Simulation summary

SevenNet-l3i5 (machine-learned potential) gives α-cristobalite SiO2 a total energy with respect to the Ama2 structure of 1.59 meV atom⁻¹.

PET-OMat-S (machine-learned potential) predicts that B2 WMo [Pm-3m] has a total energy with respect to the Ama2 structure of -105.7 meV atom⁻¹.